{"compound": "Rh5Sn", "space_group": "Cmmm", "system": "(0 1 0) surface, 5.8 Å thick film", "method": "DFT (r2SCAN)", "average nearest-neighbor distance [Å]": 2.692, "film thickness (nucleus to nucleus) [Å]": 3.743, "shortest nearest-neighbor distance [Å]": 2.692}
{"compound": "Y2Co2Ga", "space_group": "Cmmm", "system": "(100) surface, 3.7 Å film", "method": "DFT-PBEsol", "average nearest-neighbor distance [Å]": 2.352, "film thickness (nucleus to nucleus) [Å]": 2.223, "shortest nearest-neighbor distance [Å]": 2.169}
{"compound": "Pb4S3Se", "space_group": "P21/m", "system": "(1 0 0) surface, 7.9 Å thick film", "method": "hybrid DFT (HSE06)", "average nearest-neighbor distance [Å]": 2.733, "film thickness (nucleus to nucleus) [Å]": 7.119, "shortest nearest-neighbor distance [Å]": 2.711}
{"compound": "Lu2Te3", "space_group": "Fddd", "system": "(001) surface, 12.6 Å film", "method": "hybrid DFT (HSE06)", "average nearest-neighbor distance [Å]": 2.949, "film thickness (nucleus to nucleus) [Å]": 10.89, "shortest nearest-neighbor distance [Å]": 2.890}
{"compound": "ScPd4Au3", "space_group": "I4/mmm", "system": "(100) surface, 10.2 Å film", "method": "DFT (r2SCAN)", "average nearest-neighbor distance [Å]": 2.758, "film thickness (nucleus to nucleus) [Å]": 8.294, "shortest nearest-neighbor distance [Å]": 2.689}
{"compound": "FeW3", "space_group": "Fm-3m", "system": "(1 1 0) surface, 8.7 Å thick film", "method": "DFT-PBEsol", "average nearest-neighbor distance [Å]": 2.595, "film thickness (nucleus to nucleus) [Å]": 6.474, "shortest nearest-neighbor distance [Å]": 2.545}
{"compound": "FeCo3Ni3", "space_group": "P63/m", "system": "(10-10) surface, 11.3 Å thick film", "method": "DFT (r2SCAN)", "average nearest-neighbor distance [Å]": 2.429, "film thickness (nucleus to nucleus) [Å]": 10.61, "shortest nearest-neighbor distance [Å]": 2.373}
{"compound": "HgIrCl6", "space_group": "C2", "system": "two-dimensional crystal, 1L nanosheet", "method": "r²SCAN+D3(BJ)", "average nearest-neighbor distance [Å]": 2.370, "separation of the outermost nuclei along the surface normal [Å]": 2.692, "a-axis length [Å]": 6.486}
{"compound": "La2AgCu", "space_group": "P4/mmm", "system": "(1 1 0) surface, 10.5 Å thick film", "method": "DFT (r2SCAN)", "average nearest-neighbor distance [Å]": 2.992, "film thickness (nucleus to nucleus) [Å]": 8.092, "shortest nearest-neighbor distance [Å]": 2.929}
{"compound": "BaMnPtO6", "space_group": "P312", "system": "(11-20) surface, 5.1 Å thick film", "method": "DFT (r2SCAN)", "average nearest-neighbor distance [Å]": 1.873, "film thickness (nucleus to nucleus) [Å]": 4.729, "shortest nearest-neighbor distance [Å]": 1.624}
{"compound": "α-BaCu2Se2", "system": "(0 0 1) surface, 10.6 Å thick film", "method": "hybrid DFT (HSE06)", "average nearest-neighbor distance [Å]": 2.548, "film thickness (nucleus to nucleus) [Å]": 8.690, "shortest nearest-neighbor distance [Å]": 2.339}
{"compound": "RbIrTe2", "space_group": "R-3m", "system": "(11-20) surface, 8.2 Å thick film", "method": "DFT (r2SCAN)", "average nearest-neighbor distance [Å]": 2.854, "film thickness (nucleus to nucleus) [Å]": 7.466, "shortest nearest-neighbor distance [Å]": 2.547}
{"compound": "Ir4RhAl5", "space_group": "P4/mmm", "system": "(110) surface, 4.2 Å film", "method": "DFT (r2SCAN)", "average nearest-neighbor distance [Å]": 2.557, "film thickness (nucleus to nucleus) [Å]": 2.167, "shortest nearest-neighbor distance [Å]": 2.537}
{"compound": "plutonium trichloride (PuCl3)", "space_group": "P63/m", "system": "(0001) surface, 8.3 Å thick film", "method": "DFT-PBEsol", "average nearest-neighbor distance [Å]": 2.700, "film thickness (nucleus to nucleus) [Å]": 9.616, "shortest nearest-neighbor distance [Å]": 2.700}
{"compound": "FeCo5Ga6", "space_group": "Immm", "system": "(0 0 1) surface, 12.0 Å thick film", "method": "DFT (r2SCAN)", "average nearest-neighbor distance [Å]": 2.429, "film thickness (nucleus to nucleus) [Å]": 10.34, "shortest nearest-neighbor distance [Å]": 2.383}
{"compound": "Nb2WTiO8", "space_group": "Cmmm", "system": "(0 1 0) surface, 6.9 Å thick film", "method": "DFT (r2SCAN)", "average nearest-neighbor distance [Å]": 1.914, "film thickness (nucleus to nucleus) [Å]": 6.559, "shortest nearest-neighbor distance [Å]": 1.835}
{"compound": "Sc6Sn2O", "system": "(0001) thin film, approximately 10 Å thick, indexed in the ordered unit cell, with Al on the outermost Sc sites", "method": "DFT-PBEsol", "average nearest-neighbor distance [Å]": 2.452, "separation of the outermost nuclei along the surface normal [Å]": 7.919, "first-neighbor distance from a substitutional site to the film's host atoms [Å]": 2.644}
{"compound": "CrIr2", "space_group": "Cmcm", "system": "(001) surface, 8.5 Å film", "method": "DFT (r2SCAN)", "average nearest-neighbor distance [Å]": 2.543, "film thickness (nucleus to nucleus) [Å]": 6.415, "shortest nearest-neighbor distance [Å]": 2.516}
{"compound": "Cs2PbBrI3", "space_group": "Immm", "system": "(100) surface, 8.8 Å film", "method": "hybrid DFT (HSE06)", "average nearest-neighbor distance [Å]": 3.302, "film thickness (nucleus to nucleus) [Å]": 6.095, "shortest nearest-neighbor distance [Å]": 2.878}
{"compound": "Sc7Co2S2", "space_group": "Imm2", "system": "(0 1 0) surface, 20.3 Å thick film", "method": "DFT (r2SCAN)", "average nearest-neighbor distance [Å]": 2.562, "film thickness (nucleus to nucleus) [Å]": 19.03, "shortest nearest-neighbor distance [Å]": 2.398}
{"compound": "SrIrNiZn", "system": "(11-20) thin film, ~8 Å thick, outermost Ir replaced by Pt", "method": "DFT-PBEsol", "average nearest-neighbor distance [Å]": 2.536, "separation of the outermost nuclei along the surface normal [Å]": 6.479, "first-neighbor distance from a substitutional site to the film's host atoms [Å]": 2.428}
{"compound": "SrGaAlSe4", "space_group": "P4/nbm", "system": "(1 0 0) surface, 3.8 Å thick film", "method": "hybrid DFT (HSE06)", "average nearest-neighbor distance [Å]": 2.518, "film thickness (nucleus to nucleus) [Å]": 2.425, "shortest nearest-neighbor distance [Å]": 2.403}
{"compound": "ZrTi2Sn2Se10", "space_group": "C2/m", "system": "sheet, 2 layers", "method": "r²SCAN+D3(BJ)", "average nearest-neighbor distance [Å]": 2.609, "separation of the outermost nuclei along the surface normal [Å]": 9.434, "average interlayer distance d [Å]": 6.183}
{"compound": "Cd4ZnSe5", "space_group": "R3m", "system": "(11-20) surface, 4.2 Å thick film", "method": "hybrid DFT (HSE06)", "average nearest-neighbor distance [Å]": 2.520, "film thickness (nucleus to nucleus) [Å]": 2.628, "shortest nearest-neighbor distance [Å]": 2.383}
{"compound": "K2NaZnF6", "system": "(110) thin film, ~9 Å thick, outermost F replaced by Br", "method": "DFT-PBEsol", "average nearest-neighbor distance [Å]": 2.217, "separation of the outermost nuclei along the surface normal [Å]": 10.64, "first-neighbor distance from a substitutional site to the film's host atoms [Å]": 2.868}
{"compound": "CaAg2Ge2", "space_group": "I4/mmm", "system": "(100) surface, 4.3 Å film", "method": "DFT (r2SCAN)", "average nearest-neighbor distance [Å]": 2.632, "film thickness (nucleus to nucleus) [Å]": 2.444, "shortest nearest-neighbor distance [Å]": 2.464}
{"compound": "FeNi4Al", "space_group": "C2/m", "system": "(1 0 0) surface, 11.4 Å thick film", "method": "DFT-PBEsol", "average nearest-neighbor distance [Å]": 2.426, "film thickness (nucleus to nucleus) [Å]": 9.967, "shortest nearest-neighbor distance [Å]": 2.380}
{"compound": "MgNi6In5", "space_group": "C2/m", "system": "(1 0 0) surface, 13.1 Å thick film", "method": "DFT (r2SCAN)", "average nearest-neighbor distance [Å]": 2.631, "film thickness (nucleus to nucleus) [Å]": 11.45, "shortest nearest-neighbor distance [Å]": 2.564}
{"compound": "La4YSn3", "space_group": "I4/mcm", "system": "(1 0 1) surface, 11.1 Å thick film", "method": "DFT (r2SCAN)", "average nearest-neighbor distance [Å]": 3.207, "film thickness (nucleus to nucleus) [Å]": 9.737, "shortest nearest-neighbor distance [Å]": 3.042}
{"compound": "MgAgCl3", "space_group": "R-3", "system": "(11-20) surface, 13.0 Å film", "method": "DFT (r2SCAN)", "average nearest-neighbor distance [Å]": 2.476, "film thickness (nucleus to nucleus) [Å]": 12.77, "shortest nearest-neighbor distance [Å]": 2.343}
{"compound": "Sr2CaGa2Ge2", "space_group": "Immm", "system": "(0 1 0) surface, 11.6 Å thick film", "method": "DFT (r2SCAN)", "average nearest-neighbor distance [Å]": 2.790, "film thickness (nucleus to nucleus) [Å]": 9.816, "shortest nearest-neighbor distance [Å]": 2.370}
{"compound": "Cd3Zn2SeTe4", "space_group": "R3m", "system": "(11-20) surface, 4.4 Å thick film", "method": "hybrid DFT (HSE06)", "average nearest-neighbor distance [Å]": 2.606, "film thickness (nucleus to nucleus) [Å]": 2.949, "shortest nearest-neighbor distance [Å]": 2.578}